Computed values

At the r2SCAN+rVV10 with HSE06 band edges level, Pm-3m TiRu(100) on F-43m InSb(100) (remark: this method failed a lab check: a barrier's change between two metals on one substrate) shows an electron barrier of -0.01 eV and a hole barrier of 0.09 eV.
At the r2SCAN+rVV10 level, the Nb₅B₆ (010) [Cmmm]/barium zinc oxysulfide (010) [Cmcm] interface (remark: this method failed a lab check: work of separation) shows a work of separation of 1.46 J/m².
At the r2SCAN+rVV10 with HSE06 band edges level, a titanium disilicide (001) [Cmcm]/tantalum borate (110) [I4₁/amd] Schottky contact (remark: this method failed a lab check: a barrier's change between two metals on one substrate) shows an electron barrier of 0.97 eV and a hole barrier of 4.32 eV.
According to r2SCAN+rVV10, the Ta₂Se₃ (101̄) [P2₁/m]/tungsten mononitride (101̄0) [P6̄m2] interface has a work of separation of 0.47 J/m², a shortest distance across of 3.15 Å and a contact potential of -0.49 eV.
According to DFT-HSE06, Cl_i at the WSi₂(110)/Si(001) interface (2D concentration of 1.12×10¹⁴ atoms per cm²) (remark: another sort of site lies lower; an idealized interface; the same calculation in r2SCAN failed its lab check) has an electron barrier of 0.86 eV and a hole barrier of 0.29 eV.
At the r2SCAN+rVV10 level, the nickel germanide (101) [Pnma]/BaAu₂P₄ (001) [Fddd] interface shows a shortest distance across of 2.16 Å.
At the DFT-r2SCAN level, amorphous SiO2/largely crystalline HfO2 with an oxide layer of 75% Sn and 25% Ca (remark: a learned potential made the glass) shows a threshold shift of -0.205 V, an added thickness of 2.575 Å and an energy per cation from its crystalline oxide of 0.372 eV.
According to r2SCAN+rVV10, the Y₂BiO₂ (101) [I4/mmm]/MgAl₂C₂ (0001) [P3̄m1] interface (remark: this method failed a lab check: work of separation) has a work of separation of 0.98 J/m².
According to r2SCAN+rVV10, an In2Se3-tet/tin selenide heterobilayer has a binding energy of 16.32 meV/Å², a spacing of 3.382 Å and an interface dipole of -0.035 eV.
According to DFT-r2SCAN, BePd on top of zinc oxide (0001) has an interface energy of -1.98 J/m².
According to DFT-r2SCAN, a crystalline CuNi electrode on a-ZrO₂ (remark: a learned potential made the glass; this method failed its lab check) has an effective work function of 4.557 eV.
According to r2SCAN with hybrid band edges, a-B₂Ca₂O₅/gallium nitride (remark: a learned potential made the glass; this method failed a lab check: barrier for electrons) has an electron barrier of 2.852 eV.
At the a dielectric-dependent hybrid + spin-orbit coupling level, KTaO3/Ba0.5Pb0.5Zr0.5Ge0.5O3 on Ba0.5Pb0.5Zr0.5Ge0.5O3(001) (remark: this method failed a lab check: barrier for electrons) shows an electron barrier from the first layer into the second of 1.183 eV.
According to r2SCAN+rVV10, the indium monoselenide (0001) [P6̄m2]/barium titanate (100) [Amm2] interface has a work of separation of 0.34 J/m², a shortest distance across of 3.04 Å and an interface dipole of -0.16 eV.
According to r2SCAN with hybrid band edges, a-Zr₀.₆Sn₀.₄O₂/gallium nitride (remark: a learned potential made the glass) has a hole barrier of 1.207 eV.
At the r2SCAN+rVV10 with HSE06 band edges level, Al₅C₃N (0001) [P6₃/mmc] covered by lead sulfide (100) [Fm3̄m] shows a valence offset (film less substrate) of 0.22 eV.
At the r2SCAN with HSE06 band edges level, NbGa₃ on top of silicon (111) (remark: this method failed its lab check) shows an electron barrier of 0.67 eV and a hole barrier of 0.45 eV.
At the DFT-r2SCAN level, NiBi2 on Ge(110) shows an interface energy of 0.39 J/m².
According to r2SCAN+rVV10 with HSE06 band edges, beryllium telluride (110) [F4̄3m] covered by InGaP₂ (112) [P4̄m2] [zincblende (110)] (remark: not checked against measurements) has a valence offset (film less substrate) of -0.12 eV and a conduction offset (film less substrate) of -0.72 eV.
At the DFT-r2SCAN level, Ir with Be in solid solution (900 K) shows a free energy of segregation to grain boundaries of -0.610 eV, a segregation energy at the deepest site of -1.108 eV and a volume added per dissolved atom of -3.716 Å³.
At the HSE06 + spin-orbit coupling level, ZnS0.5625Se0.125Te0.3125/AlAs0.9375P0.0625 on GaAs(110) shows a hole barrier from the first layer into the second of -0.135 eV, a computed first layer's gap of 2.043 eV and a computed second layer's gap of 1.986 eV.
At the r2SCAN+rVV10 level, Pbam PbZrO3(100) on Pnma LaInO3(001) shows a work of separation of 1.02 J/m², a shortest distance across of 2.12 Å and an interface dipole of 0.09 eV.
At the HSE06 + spin-orbit coupling level, the Ga₀.₆₂₅Al₀.₃₇₅N/Ga₀.₂₅Al₀.₇₅N heterojunction grown on Al₀.₅₆₂₅Ga₀.₄₃₇₅N(0001) shows an electron barrier from the first layer into the second of 0.505 eV, a computed first layer's gap of 4.073 eV and a computed second layer's gap of 4.826 eV.
At the r2SCAN+rVV10 with HSE06 band edges level, PrCuS₂ (110) [P2₁/c] covered by Bi₂Se₃O₁₀ (110) [C2/c] (remark: 4f levels left out) shows a valence offset (film less substrate) of -3.47 eV.
According to r2SCAN with HSE06 band edges, a crystalline Ti₃ZrN₄ electrode on a-HfO₂, with 2 O/nm² at the interface (remark: a learned potential made the glass; doubtful) has a hole barrier of 3.95 eV.
At the DFT-r2SCAN level, hafnium monosilicide on top of silicon (001), with Sn segregated at the interface shows an interface energy of 1.82 J/m².
At the DFT-HSE06 level, H as an interstitial at the interface of TiGe2(010) on Ge(001) (1.24×10¹⁴ per cm²) (remark: another sort of site lies lower; the contact is strongly strained; an idealized interface; the same calculation in r2SCAN failed its lab check) shows a segregation energy (from the interior of Ge) of -1.71 eV, a segregation energy (from the interior of TiGe2) of -0.41 eV and a partition energy (inside TiGe2 less inside Ge) of -1.30 eV.
According to r2SCAN+rVV10, the ScRh₃ (100) [Pm3̄m]/bismuth oxychloride (001) [P4/nmm] interface (remark: this method failed a lab check: work of separation) has a work of separation of 0.88 J/m².
According to r2SCAN+rVV10 with HSE06 band edges, I-42d CuInS2(110) on P21/c SrNb2O6(010) has a valence offset (film less substrate) of 3.14 eV and a conduction offset (film less substrate) of -0.18 eV.
At the DFT-r2SCAN level, a Pb₃Ca electrode on a-HfSiO₄ (remark: a learned potential made the glass; this method failed a lab check: effective work function on HfO₂) shows an effective work function of 3.579 eV.
According to r2SCAN with HSE06 band edges, trinickel silicide on top of silicon (001), with Ga segregated at the interface (remark: this method failed its lab check) has an electron barrier of 0.60 eV and a hole barrier of 0.52 eV.
At the r2SCAN+rVV10 level, the lanthanum monoselenide (100) [Fm3̄m]/lithium arsenide (101̄1) [P6₃/mmc] interface (remark: this method failed a lab check: work of separation) shows a work of separation of 0.89 J/m².